Relaxed structures from a DFT study of these cases, among others:
- the reaction HF(g) → HF(surface, split or whole) on Si(110), with one H on each top Si atom, after adsorbing 0.8 HF per nm²
- the removal of one surface atom as SiHF(g) on Si(110), with one H on each top Si atom, after adsorbing 0.8 HF per nm²
- the removal of one surface atom as SiH(g) on Si(110), with one H on each top Si atom
- the reaction HF(g) → HF(surface, split or whole) on Si(110), with one H on each top Si atom, after adsorbing 1.6 HF per nm²
- the removal of one surface atom as SiHF2(g) on Si(110), with one H on each top Si atom, after adsorbing 1.6 HF per nm²
- the removal of one surface atom as SiF2(g) on Si(110), with one H on each top Si atom, after adsorbing 1.6 HF per nm²
- the reaction HF(g) → HF(surface, split or whole) on Si(110), with one H on each top Si atom, after adsorbing 2.4 HF per nm²
- the removal of one surface atom as SiF3(g) on Si(110), with one H on each top Si atom, after adsorbing 2.4 HF per nm²

They can include metastable forms and reference structures, such as a clean host or a free molecule. Learned potentials proposed many of the starting structures, and made any amorphous part.

The surface at one coverage (1 F, 25 H and 60 Si atoms), relaxed in r2SCAN+rVV10 with the first 24 atoms held:
86
Lattice="11.531 0 0 0 10.8715 0 0 0 30" pbc="T T F"
H 0 0.874 2
H 3.844 0.874 2
H 7.687 0.874 2
H 1.922 3.203 2
H 5.766 3.203 2
H 9.609 3.203 2
H 0 6.309 2
H 3.844 6.309 2
H 7.687 6.309 2
H 1.922 8.639 2
H 5.766 8.639 2
H 9.609 8.639 2
Si 0 0 3.214
Si 3.844 0 3.214
Si 7.687 0 3.214
Si 1.922 4.077 3.214
Si 5.766 4.077 3.214
Si 9.609 4.077 3.214
Si 0 5.436 3.214
Si 3.844 5.436 3.214
Si 7.687 5.436 3.214
Si 1.922 9.513 3.214
Si 5.766 9.513 3.214
Si 9.609 9.513 3.214
Si 3.848 1.358 5.127
Si 7.688 1.36 5.129
Si 11.528 1.358 5.128
Si 1.922 2.71 5.114
Si 5.767 2.719 5.13
Si 9.609 2.719 5.13
Si -0.001 6.797 5.132
Si 3.846 6.797 5.132
Si 7.688 6.794 5.13
Si 1.922 8.152 5.127
Si 5.769 8.155 5.13
Si 9.607 8.155 5.13
Si 1.923 4.082 7.013
Si 5.766 4.081 7.048
Si 9.611 4.081 7.048
Si 1.923 9.511 7.043
Si 3.848 10.863 7.041
Si 11.529 10.863 7.041
Si 7.688 0.009 7.054
Si 0.001 5.437 7.054
Si 3.845 5.437 7.054
Si 7.689 5.439 7.053
Si 5.773 9.51 7.052
Si 9.604 9.51 7.052
Si 1.923 2.672 8.878
Si 3.855 1.344 8.963
Si 11.523 1.344 8.963
Si 7.689 1.383 8.968
Si 5.755 2.728 8.969
Si 9.623 2.728 8.969
Si 0.012 6.791 8.979
Si 3.834 6.791 8.979
Si 7.689 6.788 8.98
Si 5.764 8.149 8.974
Si 9.613 8.149 8.974
Si 1.923 8.159 8.965
H 1.923 3.584 10.069
Si 7.689 0.012 10.867
Si 5.741 4.081 10.889
Si 9.637 4.081 10.889
Si 7.689 5.399 10.88
Si 1.924 9.515 10.882
Si 5.775 9.533 10.878
Si 9.603 9.533 10.877
Si 0.004 10.861 10.882
Si 3.843 10.861 10.882
Si 3.944 5.598 11.007
Si 11.434 5.598 11.007
Si 1.924 4.873 12.008
H 4.395 6.631 11.992
H 10.983 6.631 11.993
H 0.011 0.876 12.085
H 3.837 0.876 12.085
H 7.689 0.877 12.087
H 5.751 3.199 12.095
H 9.627 3.199 12.095
H 7.689 6.271 12.094
H 1.924 8.629 12.086
H 5.801 8.684 12.105
H 9.577 8.684 12.105
H 1.924 3.418 12.317
F 1.923 5.613 13.443

The surface at one coverage (2 F, 26 H and 60 Si atoms), relaxed in r2SCAN+rVV10 with the first 24 atoms held:
88
Lattice="11.531 0 0 0 10.8715 0 0 0 30" pbc="T T F"
H 0 0.874 2
H 3.844 0.874 2
H 7.687 0.874 2
H 1.922 3.203 2
H 5.766 3.203 2
H 9.609 3.203 2
H 0 6.309 2
H 3.844 6.309 2
H 7.687 6.309 2
H 1.922 8.639 2
H 5.766 8.639 2
H 9.609 8.639 2
Si 0 0 3.214
Si 3.844 0 3.214
Si 7.687 0 3.214
Si 1.922 4.077 3.214
Si 5.766 4.077 3.214
Si 9.609 4.077 3.214
Si 0 5.436 3.214
Si 3.844 5.436 3.214
Si 7.687 5.436 3.214
Si 1.922 9.513 3.214
Si 5.766 9.513 3.214
Si 9.609 9.513 3.214
Si 0.002 1.361 5.125
Si 3.841 1.365 5.125
Si 7.692 1.369 5.121
Si 1.922 2.724 5.141
Si 5.764 2.721 5.137
Si 9.613 2.72 5.123
Si 0.003 6.79 5.13
Si 3.841 6.79 5.13
Si 7.684 6.793 5.126
Si 9.609 8.145 5.122
Si 1.922 8.152 5.13
Si 5.762 8.152 5.123
Si 3.839 0.009 7.042
Si 7.699 0.006 7.03
Si 9.608 4.075 7.043
Si 7.685 5.429 7.04
Si 1.92 9.514 7.049
Si 5.774 9.543 7.015
Si 9.607 9.502 7.037
Si 11.524 10.862 7.033
Si 1.921 4.072 7.081
Si 5.764 4.075 7.067
Si 0.003 5.431 7.051
Si 3.843 5.433 7.055
Si 7.676 6.795 8.947
Si 3.876 6.867 8.914
Si 5.793 8.197 8.92
Si 7.681 1.344 8.96
Si 11.507 1.341 8.951
Si 3.842 1.353 8.974
Si 1.901 2.686 8.999
Si 5.761 2.712 8.99
Si 9.593 2.716 8.959
Si 0.01 6.789 8.969
Si 9.612 8.132 8.95
Si 1.921 8.169 8.98
H 3.973 6.06 10.16
Si 9.567 4.099 10.856
Si 11.477 5.426 10.88
Si 7.669 5.453 10.868
Si 1.925 9.538 10.897
Si 5.781 9.509 10.861
Si 9.608 9.484 10.86
Si 7.705 10.841 10.871
Si 11.509 10.847 10.859
Si 3.867 10.853 10.875
Si 5.99 3.846 11.04
Si 1.743 3.946 10.981
H 2.953 4.781 11.137
H 4.727 4.375 11.6
H 6.494 2.831 12.008
H 5.768 8.602 12.049
H 7.742 0.815 12.1
H 3.92 0.872 12.074
H 11.443 0.865 12.059
H 9.542 3.228 12.067
H 7.704 6.318 12.085
H 11.484 6.284 12.103
H 9.614 8.616 12.076
H 1.92 8.655 12.103
Si 1.621 2.926 13.101
H 1.97 1.507 13.303
F 0.165 3.143 13.707
F 2.611 3.78 14.011

The surface at one coverage (2 F, 26 H and 60 Si atoms), relaxed in r2SCAN+rVV10 with the first 24 atoms held:
88
Lattice="11.531 0 0 0 10.8715 0 0 0 30" pbc="T T F"
H 0 0.874 2
H 3.844 0.874 2
H 7.687 0.874 2
H 1.922 3.203 2
H 5.766 3.203 2
H 9.609 3.203 2
H 0 6.309 2
H 3.844 6.309 2
H 7.687 6.309 2
H 1.922 8.639 2
H 5.766 8.639 2
H 9.609 8.639 2
Si 0 0 3.214
Si 3.844 0 3.214
Si 7.687 0 3.214
Si 1.922 4.077 3.214
Si 5.766 4.077 3.214
Si 9.609 4.077 3.214
Si 0 5.436 3.214
Si 3.844 5.436 3.214
Si 7.687 5.436 3.214
Si 1.922 9.513 3.214
Si 5.766 9.513 3.214
Si 9.609 9.513 3.214
Si 0 1.358 5.128
Si 3.841 1.358 5.128
Si 7.69 1.358 5.128
Si 1.92 2.719 5.128
Si 5.766 2.713 5.125
Si 9.611 2.719 5.128
Si 0 6.798 5.132
Si 3.844 6.797 5.127
Si 7.687 6.797 5.127
Si 1.921 8.155 5.136
Si 5.766 8.153 5.125
Si 9.61 8.155 5.135
Si 1.923 4.09 7.04
Si 5.766 4.072 7.04
Si 9.608 4.09 7.04
Si 3.85 5.436 7.042
Si 7.681 5.436 7.042
Si 5.766 9.505 7.047
Si 0 10.867 7.046
Si 3.844 10.863 7.043
Si 7.687 10.863 7.043
Si 0 5.449 7.06
Si 1.921 9.51 7.064
Si 9.61 9.51 7.063
Si 0 1.403 8.922
Si 3.837 1.359 8.951
Si 7.694 1.359 8.951
Si 1.931 2.732 8.951
Si 5.766 2.704 8.951
Si 9.601 2.732 8.951
Si 0 6.806 8.995
Si 3.847 6.781 8.97
Si 7.684 6.781 8.97
Si 5.766 8.149 8.971
Si 1.929 8.152 8.991
Si 9.602 8.152 8.99
H 0 0.569 10.158
Si 3.868 0.021 10.872
Si 7.665 0.02 10.872
Si 1.928 4.073 10.875
Si 5.766 4.053 10.865
Si 9.604 4.073 10.875
Si 0 5.411 10.888
Si 3.856 5.406 10.881
Si 7.676 5.406 10.881
Si 5.766 9.547 10.86
Si 2.159 9.323 11.018
Si 9.373 9.323 11.017
H 0.912 9.934 11.519
H 10.623 9.934 11.513
H 2.584 8.308 12.027
H 8.951 8.309 12.028
H 3.883 0.886 12.09
H 7.649 0.885 12.09
H 1.908 3.187 12.078
H 5.766 3.178 12.077
H 9.623 3.187 12.079
H 3.885 6.257 12.106
H 7.647 6.258 12.105
H 5.766 8.692 12.086
Si 0.002 6.511 12.964
H 0.001 7.987 13.009
F 1.279 6.019 13.781
F 10.258 6.017 13.783

A gas (2 F, 1 H and 1 Si atoms, net moment 1 μB), relaxed in r2SCAN+rVV10:
4
pbc="F F F"
Si 0.064 -0.095 -0.41
H 1.176 -0.698 0.378
F 0.062 1.468 -0.127
F -1.302 -0.674 0.159

The surface at one coverage (3 F, 27 H and 60 Si atoms), relaxed in r2SCAN+rVV10 with the first 24 atoms held:
90
Lattice="11.531 0 0 0 10.8715 0 0 0 30" pbc="T T F"
H 0 0.874 2
H 3.844 0.874 2
H 7.687 0.874 2
H 1.922 3.203 2
H 5.766 3.203 2
H 9.609 3.203 2
H 0 6.309 2
H 3.844 6.309 2
H 7.687 6.309 2
H 1.922 8.639 2
H 5.766 8.639 2
H 9.609 8.639 2
Si 0 0 3.214
Si 3.844 0 3.214
Si 7.687 0 3.214
Si 1.922 4.077 3.214
Si 5.766 4.077 3.214
Si 9.609 4.077 3.214
Si 0 5.436 3.214
Si 3.844 5.436 3.214
Si 7.687 5.436 3.214
Si 1.922 9.513 3.214
Si 5.766 9.513 3.214
Si 9.609 9.513 3.214
Si 3.847 1.366 5.123
Si 7.69 1.369 5.112
Si 11.529 1.363 5.129
Si 1.921 2.72 5.139
Si 5.766 2.721 5.12
Si 9.613 2.725 5.145
Si -0.001 6.788 5.132
Si 3.836 6.794 5.128
Si 7.692 6.793 5.128
Si 5.764 8.145 5.13
Si 1.917 8.155 5.124
Si 9.611 8.153 5.136
Si 3.857 0.004 7.033
Si 11.522 0.008 7.049
Si 5.76 4.086 7.03
Si 3.834 5.431 7.043
Si 7.691 5.429 7.044
Si 1.929 9.542 7.021
Si 5.765 9.506 7.049
Si 7.68 10.867 7.007
Si 1.921 4.058 7.08
Si 9.614 4.077 7.087
Si 0.009 5.431 7.058
Si 9.604 9.519 7.058
Si 7.657 1.394 8.878
Si 5.737 2.74 8.947
Si 3.837 6.8 8.95
Si 0.03 6.873 8.91
Si 1.954 8.2 8.929
Si 3.859 1.329 8.971
Si 11.517 1.326 9
Si 1.916 2.674 9
Si 9.601 2.694 9.014
Si 7.697 6.79 8.953
Si 5.781 8.142 8.968
Si 9.601 8.173 8.989
H 7.632 0.495 10.069
H 0.117 6.064 10.155
Si 5.706 4.109 10.853
Si 3.797 5.445 10.866
Si 7.608 5.45 10.872
Si 1.965 9.525 10.862
Si 0.011 10.825 10.906
Si 3.921 10.834 10.891
Si 2.135 3.823 11.037
Si 9.414 3.983 10.986
Si 5.687 9.279 11.022
Si 9.739 9.301 11.057
H 10.619 4.817 11.172
H 0.866 4.347 11.589
H 5.153 8.233 11.949
H 2.646 2.825 12.019
H 10.252 8.219 11.958
H 1.959 8.613 12.047
H 0.1 0.846 12.094
H 3.927 0.822 12.11
H 5.689 3.224 12.051
H 3.804 6.277 12.103
H 7.621 6.318 12.091
Si 7.698 9.946 12.078
H 7.641 0.531 12.356
Si 9.213 3.09 13.137
F 9.813 1.661 13.449
H 7.695 9.246 13.395
F 7.712 3.04 13.635
F 9.965 4.101 14.094

The surface at one coverage (4 F, 28 H and 60 Si atoms), relaxed in r2SCAN+rVV10 with the first 24 atoms held:
92
Lattice="11.531 0 0 0 10.8715 0 0 0 30" pbc="T T F"
H 0 0.874 2
H 3.844 0.874 2
H 7.687 0.874 2
H 1.922 3.203 2
H 5.766 3.203 2
H 9.609 3.203 2
H 0 6.309 2
H 3.844 6.309 2
H 7.687 6.309 2
H 1.922 8.639 2
H 5.766 8.639 2
H 9.609 8.639 2
Si 0 0 3.214
Si 3.844 0 3.214
Si 7.687 0 3.214
Si 1.922 4.077 3.214
Si 5.766 4.077 3.214
Si 9.609 4.077 3.214
Si 0 5.436 3.214
Si 3.844 5.436 3.214
Si 7.687 5.436 3.214
Si 1.922 9.513 3.214
Si 5.766 9.513 3.214
Si 9.609 9.513 3.214
Si -0.001 1.355 5.139
Si 3.841 1.364 5.12
Si 7.692 1.358 5.133
Si 1.918 2.721 5.13
Si 5.764 2.709 5.119
Si 9.615 2.719 5.131
Si -0.001 6.792 5.139
Si 3.841 6.799 5.12
Si 7.692 6.793 5.133
Si 5.764 8.145 5.12
Si 1.919 8.157 5.13
Si 9.614 8.155 5.131
Si 3.85 0.014 7.038
Si 1.928 4.096 7.04
Si 5.756 4.071 7.028
Si 3.85 5.449 7.039
Si 7.678 5.404 7.035
Si 1.928 9.533 7.039
Si 5.756 9.506 7.029
Si 7.677 10.84 7.035
Si 0.002 0.008 7.078
Si 9.613 4.069 7.059
Si 0.002 5.443 7.075
Si 9.613 9.507 7.057
Si 3.86 1.387 8.949
Si 9.573 2.642 8.929
Si 3.858 6.822 8.949
Si 9.567 8.081 8.928
Si 7.666 1.304 8.952
Si 0.027 1.384 9.001
Si 1.94 2.749 8.958
Si 5.79 2.728 8.951
Si 7.665 6.737 8.953
Si 0.026 6.833 8.989
Si 1.943 8.191 8.959
Si 5.79 8.163 8.951
H 9.427 3.441 10.172
H 9.427 8.879 10.174
Si 3.893 0.019 10.845
Si 3.892 5.458 10.849
Si 2.007 4.108 10.872
Si 5.769 4.08 10.875
Si 0.15 5.507 10.922
Si 5.772 9.515 10.875
Si 2.001 9.551 10.872
Si 0.153 0.089 10.958
Si 7.478 0.22 11.032
H 10.49 4.645 10.97
Si 7.476 5.654 11.034
H 10.507 10.074 10.972
H 8.741 5.117 11.58
H 8.746 10.559 11.578
H 7.004 1.264 11.984
H 7.005 6.701 11.985
H 3.903 0.882 12.065
H 2.04 3.247 12.091
H 5.68 3.239 12.104
H 3.898 6.318 12.07
H 2.054 8.68 12.082
H 5.683 8.676 12.105
F 10.893 2.713 12.756
F 10.911 8.102 12.819
Si 11.514 6.64 12.949
Si 0.027 1.265 12.986
H 1.35 1.465 13.623
F 1.359 6.784 13.716
H 10.672 0.519 13.913
F 10.545 5.857 13.92

The surface at one coverage (6 F, 30 H and 60 Si atoms), relaxed in r2SCAN+rVV10 with the first 24 atoms held:
96
Lattice="11.531 0 0 0 10.8715 0 0 0 30" pbc="T T F"
H 0 0.874 2
H 3.844 0.874 2
H 7.687 0.874 2
H 1.922 3.203 2
H 5.766 3.203 2
H 9.609 3.203 2
H 0 6.309 2
H 3.844 6.309 2
H 7.687 6.309 2
H 1.922 8.639 2
H 5.766 8.639 2
H 9.609 8.639 2
Si 0 0 3.214
Si 3.844 0 3.214
Si 7.687 0 3.214
Si 1.922 4.077 3.214
Si 5.766 4.077 3.214
Si 9.609 4.077 3.214
Si 0 5.436 3.214
Si 3.844 5.436 3.214
Si 7.687 5.436 3.214
Si 1.922 9.513 3.214
Si 5.766 9.513 3.214
Si 9.609 9.513 3.214
Si 0.001 1.37 5.11
Si 3.845 1.357 5.13
Si 7.684 1.353 5.141
Si 1.93 2.716 5.133
Si 5.765 2.721 5.133
Si 9.6 2.717 5.124
Si 0.001 6.806 5.11
Si 3.845 6.793 5.13
Si 7.684 6.789 5.141
Si 1.93 8.152 5.133
Si 5.765 8.156 5.133
Si 9.6 8.152 5.125
Si 5.762 4.088 7.049
Si 9.609 4.076 7.041
Si 0.009 5.414 6.991
Si 5.762 9.524 7.049
Si 9.609 9.511 7.041
Si 0.009 10.85 6.991
Si 3.843 0.013 7.062
Si 7.686 0.004 7.078
Si 1.928 4.074 7.058
Si 3.843 5.449 7.062
Si 7.686 5.44 7.078
Si 1.928 9.51 7.058
Si 11.53 1.316 8.891
Si 9.631 2.665 8.917
Si -0.001 6.752 8.89
Si 9.632 8.101 8.917
Si 3.83 1.387 8.981
Si 7.67 1.383 8.997
Si 1.881 2.718 8.989
Si 5.764 2.749 8.975
Si 3.829 6.823 8.981
Si 7.671 6.819 8.997
Si 1.881 8.154 8.989
Si 5.764 8.185 8.975
H 11.504 0.397 10.064
H 11.505 5.833 10.064
H 9.763 3.477 10.151
H 9.764 8.912 10.152
Si 3.879 0.005 10.879
Si 5.815 4.136 10.873
Si 3.878 5.441 10.879
Si 5.816 9.571 10.872
Si 7.645 0.161 11.002
Si 2.167 3.841 11.045
Si 7.645 5.597 11.002
Si 2.167 9.277 11.045
H 8.924 4.852 11.054
H 8.924 10.288 11.053
H 2.77 2.784 11.914
H 2.768 8.22 11.915
H 3.881 0.826 12.124
H 5.718 3.274 12.087
H 3.88 6.262 12.124
H 5.718 8.71 12.087
F 0.254 0.736 12.469
F 10.709 3.859 12.531
F 0.245 6.163 12.471
F 10.708 9.308 12.531
Si 0.567 4.612 12.553
Si 0.569 10.055 12.552
H 8.209 2.71 12.878
H 8.21 8.145 12.879
Si 7.632 1.351 13.031
Si 7.633 6.787 13.031
H 6.264 1.45 13.598
H 6.265 6.887 13.598
H 8.481 0.558 13.957
F 1.183 4.387 13.991
H 8.482 5.994 13.957
F 1.184 9.828 13.99
